{"formula": "amorphous multicomponent oxide with In, Ga and Zn cations in a mole ratio of 3:2:1", "case": "O atom (bonded to 3 In and 1 Ga; 2.99 Å from the defect) (the higher in coupling of 2 such) at an O vacancy (charge 0; the missing O was bonded to 3 In and 1 Ga; nearest metals In at 1.9 Å, In at 2.1 Å, In at 2.4 Å, Ga at 2.4 Å and Ga at 3.7 Å)", "xc": "LAK on r2SCAN geometries", "remark": "such values missed their lab check; a learned potential made the glass; it may ionize in a larger cell", "electric quadrupole coupling constant C_Q of the O-17 nucleus [MHz]": 2.79}
{"formula": "amorphous multicomponent oxide with In, Ga and Zn cations in a mole ratio of 3:1:2", "case": "O atom (bonded to 3 In and 1 Zn; to 4 In without the defect; 3.84 Å from the defect) at two interstitial H from a split H2 (charge 0; as one H on metal and a hydroxyl; the metals nearest to either H are Zn at 1.6 Å, Zn at 1.9 Å, Ga at 2.3 Å, Zn at 2.5 Å and In at 2.7 Å)", "xc": "HSE06 on r2SCAN geometries", "remark": "such values missed their lab check; a learned potential made the glass; includes a lasting rearrangement of the glass", "electric quadrupole coupling constant C_Q of the O-17 nucleus [MHz]": 2.59}
{"formula": "amorphous multicomponent oxide with In, Ga and Zn cations in a mole ratio of 10:1:1", "case": "O atom (bonded to 3 In at 2.00 to 2.12 Å), defect-free, melt-quenched sample 7", "xc": "DFT (r2SCAN)", "remark": "such values missed their lab check; a learned potential made the glass", "electric quadrupole coupling constant C_Q of the O-17 nucleus [MHz]": 4.78, "EFG tensor asymmetry": 0.74}
{"formula": "amorphous In-Ga-Zn oxide (In:Ga:Zn = 2:1:2)", "case": "O atom (of a hydroxyl; neighbours Zn at 1.93 Å (which has 4 O), Zn at 1.96 Å (4 O); H at 0.985 Å; 0.99 Å from the defect) at interstitial H (charge -1; as a hydroxyl; nearest metals Zn at 2.4 Å, In at 2.5 Å, Zn at 2.6 Å, Zn at 3.0 Å and In at 3.0 Å)", "xc": "DFT (r2SCAN)", "remark": "such values missed their lab check; a learned potential made the glass; it may ionize in a larger cell; metals trap two of the electrons, and in HSE06 such forms are almost never as stable as charge +1; includes a lasting rearrangement of the glass; the sign means little, as η is near 1", "electric quadrupole coupling constant C_Q of the O-17 nucleus [MHz]": -5.84, "EFG tensor asymmetry": 0.98}
{"formula": "non-crystalline InGaZnO4", "case": "O atom (bonded to 1 In, 1 Ga and 1 Zn; 2.72 Å from the defect) at an O vacancy holding one H (charge -1; as H on metal; the missing O was bonded to 2 In and 1 Zn; nearest metals In at 1.8 Å, In at 1.9 Å, Zn at 2.2 Å, Ga at 2.8 Å and Ga at 3.0 Å)", "xc": "LAK on r2SCAN geometries", "remark": "such values missed their lab check; a learned potential made the glass; the structure isn't a minimum in HSE06; it may ionize in a larger cell; metals trap two of the electrons, and in HSE06 such forms are almost never as stable as charge +1", "electric quadrupole coupling constant C_Q of the O-17 nucleus [MHz]": 4.00}
{"formula": "amorphous multicomponent oxide with In, Ga and Zn cations in a mole ratio of 2:3:1", "case": "O atom (bonded to 1 In and 2 Ga at 1.82 to 2.10 Å), defect-free, melt-quenched sample 7", "xc": "HSE06 on r2SCAN geometries", "remark": "such values missed their lab check; a learned potential made the glass", "electric quadrupole coupling constant C_Q of the O-17 nucleus [MHz]": 5.40}
{"formula": "amorphous In-Ga oxide (In:Ga = 2:1)", "case": "O atom (bonded to 2 In and 1 Ga; 3.02 Å from the defect) at an O vacancy with one H 4.1 Å away (charge -1; as H on metal; the missing O was bonded to 1 In and 2 Ga; the metals nearest to the vacant site are In at 1.6 Å, In at 1.6 Å, In at 2.9 Å, In at 3.2 Å and Ga at 3.5 Å)", "xc": "LAK on r2SCAN geometries", "remark": "such values missed their lab check; a learned potential made the glass; metals trap two of the electrons, and in HSE06 such forms are almost never as stable as charge +1", "electric quadrupole coupling constant C_Q of the O-17 nucleus [MHz]": 4.19}
{"formula": "amorphous indium-gallium oxide (3:1 In:Ga)", "case": "O atom (bonded to 2 In and 1 Ga; 2.98 Å from the defect) at interstitial H (charge +1; as a hydroxyl; nearest metals Ga at 2.5 Å, In at 2.5 Å, In at 2.6 Å, In at 2.6 Å and In at 3.1 Å)", "xc": "DFT (r2SCAN)", "remark": "such values missed their lab check; a learned potential made the glass", "electric quadrupole coupling constant C_Q of the O-17 nucleus [MHz]": 5.48, "EFG tensor asymmetry": 0.65}
{"formula": "amorphous indium-zinc oxide (1:3 In:Zn)", "case": "O atom (of a hydroxyl; neighbours Zn at 2.01 Å (which has 4 O), Zn at 2.01 Å (5 O), Zn at 2.04 Å (4 O); H at 0.971 Å; 0.97 Å from the defect) at interstitial H (charge +1; as a hydroxyl; nearest metals Zn at 2.2 Å, Zn at 2.3 Å, Zn at 2.5 Å, Zn at 2.7 Å and Zn at 2.7 Å)", "xc": "HSE06 on r2SCAN geometries", "remark": "such values missed their lab check; a learned potential made the glass", "electric quadrupole coupling constant C_Q of the O-17 nucleus [MHz]": -5.99, "EFG tensor asymmetry": 0.43}
{"formula": "amorphous In-Ga oxide (In:Ga = 1:1)", "case": "O atom (bonded to 4 In; 3.09 Å from the defect) at an O vacancy holding two H (charge 0; as two H on metals; the missing O was bonded to 2 In and 1 Ga; nearest metals Ga at 1.7 Å, In at 2.2 Å, In at 2.2 Å, In at 3.6 Å and Ga at 3.7 Å)", "xc": "DFT (r2SCAN)", "remark": "such values missed their lab check; a learned potential made the glass", "electric quadrupole coupling constant C_Q of the O-17 nucleus [MHz]": -2.05, "EFG tensor asymmetry": 0.41}
{"formula": "amorphous indium-zinc oxide (1:2 In:Zn)", "case": "O atom (bonded to 2 In and 1 Zn at 1.95 to 2.13 Å), defect-free, melt-quenched sample 4", "xc": "HSE06 on r2SCAN geometries", "remark": "such values missed their lab check; a learned potential made the glass", "electric quadrupole coupling constant C_Q of the O-17 nucleus [MHz]": 3.18}
{"formula": "amorphous In-Ga-Zn oxide (In:Ga:Zn = 2:1:3)", "case": "O atom (bonded to 1 In, 1 Ga and 2 Zn; to 1 In, 1 Ga and 1 Zn without the defect; 2.58 Å from the defect) at interstitial H (charge -1; as a hydroxyl; nearest metals Zn at 2.4 Å, Ga at 2.5 Å, Ga at 2.5 Å, Ga at 2.6 Å and Zn at 3.3 Å)", "xc": "LAK on r2SCAN geometries", "remark": "such values missed their lab check; a learned potential made the glass; metals trap two of the electrons, and in HSE06 such forms are almost never as stable as charge +1; includes a lasting rearrangement of the glass", "electric quadrupole coupling constant C_Q of the O-17 nucleus [MHz]": 4.49}
{"formula": "amorphous gallium-zinc oxide (1:5 Ga:Zn)", "case": "O atom (bonded to 1 Ga and 3 Zn; 3.32 Å from the defect) at interstitial H (charge -1; as H on metal; nearest metals Zn at 1.6 Å, Zn at 1.7 Å, Zn at 2.7 Å, Zn at 2.9 Å and Zn at 3.0 Å)", "xc": "LAK on r2SCAN geometries", "remark": "such values missed their lab check; a learned potential made the glass; usually not the lowest form at this charge; includes a lasting rearrangement of the glass", "electric quadrupole coupling constant C_Q of the O-17 nucleus [MHz]": -2.74}
{"formula": "amorphous indium-zinc oxide (5:1 In:Zn)", "case": "O atom (bonded to 4 In; 3.14 Å from the defect) at an O vacancy (charge 0; the missing O was bonded to 1 In and 2 Zn; nearest metals Zn at 1.6 Å, Zn at 1.6 Å, In at 1.8 Å, In at 3.1 Å and In at 3.6 Å)", "xc": "HSE06 on r2SCAN geometries", "remark": "such values missed their lab check; a learned potential made the glass; the sign means little, as η is near 1", "electric quadrupole coupling constant C_Q of the O-17 nucleus [MHz]": 1.62}
{"formula": "amorphous In-Zn oxide (In:Zn = 2:1)", "case": "O atom (bonded to 1 In and 2 Zn; to 2 In and 2 Zn without the defect; 2.64 Å from the defect) at an O vacancy holding one H (charge +1; as H on metal; the missing O was bonded to 3 In and 1 Zn; nearest metals In at 2.1 Å, Zn at 2.4 Å, In at 2.6 Å, In at 2.7 Å and In at 3.0 Å)", "xc": "HSE06 on r2SCAN geometries", "remark": "such values missed their lab check; a learned potential made the glass; includes a lasting rearrangement of the glass", "electric quadrupole coupling constant C_Q of the O-17 nucleus [MHz]": 3.61}
{"formula": "amorphous In-Ga-Zn oxide (In:Ga:Zn = 1:3:2)", "case": "O atom (bonded to 1 Ga and 3 Zn; 3.71 Å from the defect) at interstitial H (charge +1; as a hydroxyl; nearest metals Ga at 2.3 Å, Zn at 2.4 Å, Zn at 2.4 Å, Ga at 2.7 Å and Zn at 2.7 Å)", "xc": "LAK on r2SCAN geometries", "remark": "such values missed their lab check; a learned potential made the glass", "electric quadrupole coupling constant C_Q of the O-17 nucleus [MHz]": 2.75}
{"formula": "amorphous In-Ga-Zn oxide (In:Ga:Zn = 1:3:6)", "case": "O atom (bonded to 1 Ga and 2 Zn; 2.46 Å from the defect) at an O vacancy holding one H (charge -1; as H on metal; the missing O was bonded to 1 In, 1 Ga and 2 Zn; nearest metals Zn at 1.5 Å, Ga at 1.7 Å, Zn at 2.0 Å, In at 2.6 Å and Ga at 3.5 Å)", "xc": "LAK on r2SCAN geometries", "remark": "such values missed their lab check; a learned potential made the glass; metals trap two of the electrons, and in HSE06 such forms are almost never as stable as charge +1", "electric quadrupole coupling constant C_Q of the O-17 nucleus [MHz]": 5.67}
{"formula": "amorphous multicomponent oxide with In, Ga and Zn cations in a mole ratio of 1:1:4", "case": "O atom (bonded to 4 Zn at 1.90 to 2.27 Å), defect-free, melt-quenched sample 5", "xc": "HSE06 on r2SCAN geometries", "remark": "such values missed their lab check; a learned potential made the glass", "electric quadrupole coupling constant C_Q of the O-17 nucleus [MHz]": -2.17}
{"formula": "amorphous Ga-Zn oxide (Ga:Zn = 1:2)", "case": "O atom (neighbours Zn at 1.95 Å (which has 3 O), Zn at 1.96 Å (4 O), Zn at 1.98 Å (5 O), Zn at 1.99 Å (4 O); 2.65 Å from the defect) at an O vacancy (charge 0; the missing O was bonded to 1 Ga and 3 Zn; nearest metals Zn at 1.4 Å, Ga at 1.7 Å, Zn at 1.9 Å, Zn at 2.4 Å and Zn at 3.4 Å)", "xc": "DFT (r2SCAN)", "remark": "such values missed their lab check; a learned potential made the glass", "electric quadrupole coupling constant C_Q of the O-17 nucleus [MHz]": -2.52, "EFG tensor asymmetry": 0.33}
{"formula": "amorphous indium-gallium oxide (1:2 In:Ga)", "case": "O atom (bonded to 3 In and 1 Ga; 2.97 Å from the defect) at interstitial H (charge -1; as a hydroxyl; nearest metals Ga at 2.3 Å, Ga at 2.5 Å, Ga at 2.5 Å, Ga at 2.6 Å and In at 3.0 Å)", "xc": "LAK on r2SCAN geometries", "remark": "such values missed their lab check; a learned potential made the glass; metals trap two of the electrons, and in HSE06 such forms are almost never as stable as charge +1; includes a lasting rearrangement of the glass", "electric quadrupole coupling constant C_Q of the O-17 nucleus [MHz]": 2.47}
{"formula": "amorphous indium-gallium oxide (1:5 In:Ga)", "case": "O atom (bonded to 3 Ga; to 2 Ga without the defect; 3.55 Å from the defect) at an O vacancy (charge +2; the missing O was bonded to 3 Ga; nearest metals Ga at 1.4 Å, Ga at 2.2 Å, Ga at 2.4 Å, Ga at 3.4 Å and Ga at 3.5 Å)", "xc": "LAK on r2SCAN geometries", "remark": "such values missed their lab check; a learned potential made the glass; the structure isn't a minimum in HSE06; includes a lasting rearrangement of the glass", "electric quadrupole coupling constant C_Q of the O-17 nucleus [MHz]": 4.62}
{"formula": "amorphous multicomponent oxide with In, Ga and Zn cations in a mole ratio of 3:1:1", "case": "O atom (bonded to 3 In and 1 Ga; 2.84 Å from the defect) at an O vacancy with one H 3.6 Å away (charge -1; as H on metal; the missing O was bonded to 3 In; the metals nearest to the vacant site are Ga at 1.7 Å, In at 1.7 Å, In at 2.3 Å, In at 3.1 Å and In at 3.1 Å)", "xc": "LAK on r2SCAN geometries", "remark": "such values missed their lab check; a learned potential made the glass; it may ionize in a larger cell; metals trap two of the electrons, and in HSE06 such forms are almost never as stable as charge +1", "electric quadrupole coupling constant C_Q of the O-17 nucleus [MHz]": -2.84}
{"formula": "amorphous gallium-zinc oxide (2:1 Ga:Zn)", "case": "O atom (bonded to 1 Ga and 2 Zn at 1.85 to 2.02 Å), defect-free, melt-quenched sample 5", "xc": "HSE06 on r2SCAN geometries", "remark": "such values missed their lab check; a learned potential made the glass", "electric quadrupole coupling constant C_Q of the O-17 nucleus [MHz]": 6.57}
{"formula": "non-crystalline In2O3", "case": "O atom (bonded to 4 In at 2.14 to 2.28 Å), defect-free, melt-quenched sample 7", "xc": "DFT (r2SCAN)", "remark": "such values missed their lab check; a learned potential made the glass", "electric quadrupole coupling constant C_Q of the O-17 nucleus [MHz]": 1.90, "EFG tensor asymmetry": 0.20}
{"formula": "amorphous multicomponent oxide with In, Ga and Zn cations in a mole ratio of 1:2:1", "case": "O atom (bonded to 2 In and 2 Ga; to 2 In and 1 Ga without the defect; 3.60 Å from the defect) at interstitial H (charge -1; as a hydroxyl; nearest metals In at 2.7 Å, In at 2.9 Å, Ga at 3.1 Å, Ga at 3.2 Å and In at 3.2 Å)", "xc": "LAK on r2SCAN geometries", "remark": "such values missed their lab check; a learned potential made the glass; metals trap two of the electrons, and in HSE06 such forms are almost never as stable as charge +1; includes a lasting rearrangement of the glass; the sign means little, as η is near 1", "electric quadrupole coupling constant C_Q of the O-17 nucleus [MHz]": -2.90}
{"formula": "amorphous Ga-Zn oxide (Ga:Zn = 1:1)", "case": "O atom (bonded to 1 Ga and 3 Zn; 3.15 Å from the defect) at an O vacancy with one H 2.8 Å away (charge -1; as H on metal; the missing O was bonded to 2 Ga and 1 Zn; the metals nearest to the vacant site are Ga at 1.5 Å, Zn at 1.9 Å, Ga at 2.1 Å, Zn at 3.3 Å and Ga at 3.4 Å)", "xc": "HSE06 on r2SCAN geometries", "remark": "such values missed their lab check; a learned potential made the glass; metals trap two of the electrons", "electric quadrupole coupling constant C_Q of the O-17 nucleus [MHz]": -3.89}
{"formula": "amorphous multicomponent oxide with In, Ga and Zn cations in a mole ratio of 1:4:1", "case": "O atom (bonded to 1 In and 3 Ga; 3.72 Å from the defect) at interstitial H (charge -1; as a hydroxyl; nearest metals Ga at 2.5 Å, Ga at 2.5 Å, Ga at 2.7 Å, Ga at 2.9 Å and Zn at 2.9 Å)", "xc": "DFT (r2SCAN)", "remark": "such values missed their lab check; a learned potential made the glass; metals trap two of the electrons, and in HSE06 such forms are almost never as stable as charge +1; includes a lasting rearrangement of the glass", "electric quadrupole coupling constant C_Q of the O-17 nucleus [MHz]": 1.90, "EFG tensor asymmetry": 0.22}
{"formula": "amorphous In-Ga-Zn oxide (In:Ga:Zn = 5:1:6)", "case": "O atom (bonded to 2 In and 1 Ga; 2.94 Å from the defect) at an O vacancy (charge +2; the missing O was bonded to 3 In; nearest metals In at 2.1 Å, In at 2.3 Å, In at 2.4 Å, In at 3.0 Å and In at 3.2 Å)", "xc": "HSE06 on r2SCAN geometries", "remark": "such values missed their lab check; a learned potential made the glass", "electric quadrupole coupling constant C_Q of the O-17 nucleus [MHz]": 5.14}
{"formula": "amorphous multicomponent oxide with In, Ga and Zn cations in a mole ratio of 1:1:2", "case": "O atom (bonded to 2 In and 2 Zn; 3.33 Å from the defect) at an O vacancy (charge +2; the missing O was bonded to 4 Zn; nearest metals Zn at 2.2 Å, Zn at 2.5 Å, Zn at 2.6 Å, Ga at 3.3 Å and Ga at 3.6 Å)", "xc": "HSE06 on r2SCAN geometries", "remark": "such values missed their lab check; a learned potential made the glass", "electric quadrupole coupling constant C_Q of the O-17 nucleus [MHz]": -2.40}